Calculated properties

crystal  space group  system  method  remark  result
wurtzite GaN  P6_3mc, no. 186  Na_Ga, charge +1, spin 3/2, about C3v symmetry, nucleus: N with 3 Ga at 1.94 to 1.96 Å and 1 Na at 2.23 Å, with the most spin, mean of 3 alike  PBEsol on HSE06 geometries  -  isotropic part of the nitrogen-14 hyperfine tensor 4.53 MHz; ¹⁴N anisotropic hyperfine constant b (A∥ = a + 2b) 7.54 MHz; ¹⁴N nuclear quadrupole coupling constant 1.42 MHz; spin density integrated over the atom's Voronoi cell 0.508 electrons
beta-Si3N4  P63/m  C on Si's site next to interstitial H, charge 0, spin 1/2, about Cs symmetry, nucleus: N with 1 C at 1.47 Å and 2 Si at 1.77 to 1.80 Å, 1.47 Å from the atom with the most spin, mean of 2 alike  PBEsol on HSE06 geometries  this charge is never the stable one  isotropic part of the nitrogen-14 hyperfine tensor 8.75 MHz; ¹⁴N anisotropic hyperfine constant b (A∥ = a + 2b) 3.06 MHz; spin density integrated over the atom's Voronoi cell 0.069 electrons
wurtzite AlN  P6_3mc, no. 186  v_N–O_N center, charge -1, spin 1/2, about Cs symmetry, nucleus: N with 4 Al at 1.88 to 2.01 Å, 2.01 Å from the atom with the most spin, mean of 2 alike  r2SCAN on HSE06 geometries  in a test radical the isotropic part was over 25% off the all-electron value  isotropic part of the nitrogen-14 hyperfine tensor 21.2 MHz; ¹⁴N anisotropic hyperfine constant b (A∥ = a + 2b) 1.72 MHz
sinoite (Si2N2O)  -  Fe_Si, charge -1, spin 5/2, about C1 symmetry, nucleus: N with 2 Si at 1.67 to 1.68 Å and 1 Fe at 1.90 Å, 1.9 Å from the atom with the most spin  DD-PBE0 on HSE06 geometries  -  isotropic part of the nitrogen-14 hyperfine tensor 5.19 MHz; ¹⁴N anisotropic hyperfine constant b (A∥ = a + 2b) 0.81 MHz; ¹⁴N nuclear quadrupole coupling constant -1.34 MHz; spin density integrated over the atom's Voronoi cell 0.147 electrons